With HSE12s, we obtain for Au substituting for Rh in CeRhIn5 in P4/mmm (1 in 4) a density of states within about 0.4 eV of the Fermi level of 0.329 states/eV per atom, a spin polarisation near the Fermi level of -1.27 %, a net spin moment of the cell of 3.99 μB and a largest spin moment on one atom of 1.001 μB.
With HSE06, we obtain for the (10-10) surface of MgRuAs in P-62m (17.3 Å film) a density of states within about 0.2 eV of the Fermi level of 0.355 states/eV per atom.
Calculations on intermetallic CoPtCu₂(100) surface in I4̄m2, No. 119 (5.5 Å thick film) with r²SCAN (remark: doubtful: the reference from which the result counts may be unsound) yield a surface energy of 1.7 J/m².
With r²SCAN+D3(BJ), we obtain for Sn2PtS6 in C2/m a hole mass (harmonic mean over directions) of 0.846 m_e.
Calculations on a Ca substitutional on Ba (Ca_Ba) in Ba₂Au₃SnSb₄ (barium gold tin antimonide) in C222, No. 21 (1 in every 6 substituted) with SOGGA11 (remark: doubtful: it includes the strain energy of another functional's geometry) yield a substitution energy of 1.0 eV.
Calculations on intermetallic La₃Cu₂Zn(110) surface in P4/mmm, No. 123 (7.7 Å thick film) with HSE06 (remark: doubtful: it includes the strain energy of another functional's geometry) yield a surface energy of 0.8 J/m².
With r²SCAN, we obtain for the (110) surface of ZrAg2In in P4mm (6.8 Å film) a work function of 4.1 eV.
Calculations on Co substituting for Ni in Sc2Ni2O7 in Fd-3m (1 in 8) with r²SCAN yield a net spin moment of the cell of 1 μB and a largest spin moment on one atom of 0.896 μB.
Calculations on Sc₂TiZnN (scandium titanium zinc nitride) in P4/mmm, No. 123 with HISS yield a density of states within about 0.4 eV of the Fermi level of 0.331 states/eV per atom.
Calculations on the (100) surface of CsPb2F5 in I4/mmm (9.4 Å film) with GGA-PBEsol (remark: doubtful: the cells may differ in a second way, such as a distortion that only some of them made, so their differences needn't come from the stated change) yield a theoretical band gap of 4.2 eV.
Calculations on intermetallic Mg₄Co(001) surface in C2/c, No. 15 (15.6 Å thick film) with rMS-RPBEl (remark: doubtful: it includes the strain energy of another functional's geometry) yield a surface energy of 0.9 J/m².
Calculations on the (100) face of Mg₂Zn₃S₅ (magnesium zinc sulfide) in Imm2, No. 44 (5.8 Å thick film) with GGA-PBEsol yield an ionization potential of 6.1 eV.
Calculations on intermetallic Zr₃Fe(110) surface in P4/mmm, No. 123 (9.0 Å thick film) with HSE06 (remark: doubtful: it includes the strain energy of another functional's geometry) yield a surface energy of 1.6 J/m².
With GGA-PBEsol, we obtain for a neutral Ag vacancy (8-fold site) in Sr7Pd2Ag2 in Imm2 (33-atom cell) a density of states within about 0.4 eV of the Fermi level of 0.612 states/eV per atom.
With r²SCAN+rVV10, we obtain for the (100) surface of Pt3Si in Pnma (8.3 Å film) a work function of 5.1 eV.
Calculations on the (100) face of Rb₂CuTaS₄ (rubidium copper tantalum sulfide) in Fddd, No. 70 (5.5 Å thick film) with GGA-PBEsol yield an electron affinity of 3.6 eV.
Calculations on the (11-20) surface of SnGe4S2Se3 in R3m (7.8 Å film) with HISS (remark: doubtful: the cells may differ in a second way, such as a distortion that only some of them made, so their differences needn't come from the stated change) yield an electron affinity of 3.9 eV.
Calculations on a (10-10) film of intermetallic Mg₂Eu (≈11 Å thick, Eu → Sr substitution at the outermost Eu sites) with GGA-PBEsol yield a spin polarisation near the Fermi level of 16.56 % and a largest spin moment on one atom of 7.000 μB.
Calculations on a neutral Cu-on-Sn antisite defect (Cu_Sn) in CuSnBiSe₃ (copper tin bismuth selenide) in P2₁/m, No. 11 (24-atom supercell, elemental reference states) with LDA (remark: doubtful: it includes the strain energy of another functional's geometry) yield a defect formation energy of 1.5 eV.
Calculations on the (100) face of LaIrPtSi₂ (lanthanum iridium platinum silicide) in P4/nmm, No. 129 (8.4 Å thick film) with N12-SX (remark: doubtful: it includes the strain energy of another functional's geometry) yield a surface energy of 1.9 J/m².
Calculations on a neutral As vacancy (site 4 of 6) in Ga7PAs6 in Cm (28-atom cell) with optPBE-vdW yield a theoretical gap between filled and empty levels of 0.000 eV.
With r²SCAN, we obtain for In₄GaP₄Sb in Imm2, No. 44 a volume of 26 Å³ per atom.
Calculations on intermetallic Mg₄In₃Ga(110) surface in P4/mmm, No. 123 (6.8 Å thick film) with HSE12 yield a work function of 4.0 eV.
Calculations on a neutral Ga-on-Se antisite (site 3 of 4) in a sheet of In7GaSe8 (32-atom cell) with r²SCAN (remark: doubtful) yield a work function of 5.4 eV.
Calculations on double perovskite La₂CoPtO₆(010) surface (5.8 Å thick film) with GGA-PBEsol yield an electron affinity of 4.5 eV.
With HSE06, we obtain for intermetallic MnPtRhPd₆ in Cm, No. 8 (remark: not the ground state) a theoretical band gap of 0.0 eV.
Calculations on the (100) face of CdSnZn₂Te₄ (cadmium tin zinc telluride) in C2/m, No. 12 (6.8 Å thick film) with optPBE-vdW yield a work function of 4.8 eV.
Calculations on a Fe substitutional on Ir (Fe_Ir) in intermetallic VIr₃ in Pm3̄m, No. 221 (16.7% Fe-doped) with r²SCAN (remark: doubtful) yield a lattice constant a of 3.796 Å, a mean distance from the doped site to its 12 nearest neighbours of 2.684 Å and a change in volume per atom of -1.098 %.
Calculations on intermetallic BaAg₂Al₂(100) surface in I4/mmm, No. 139 (8.9 Å thick film) with LDA yield a density of states within about 0.2 eV of the Fermi level of 0.567 states/eV per atom.
Calculations on a neutral Se monovacancy (V_Se) in TaSnS₃Se in P3m1, No. 156 (24-atom supercell, elemental reference states) with HSE06+D3(BJ) (remark: doubtful: it includes the strain energy of another functional's geometry) yield a defect formation energy of 2.5 eV.
With GGA-PBEsol, we obtain for intermetallic Y₅RuAg₄ in P4/mmm, No. 123 (remark: without LO-TO splitting) a top optical phonon of 200 cm⁻¹.
With TM, we obtain for TiAl3Co2Cu4 in Amm2 a net moment of 0.1 μB per atom.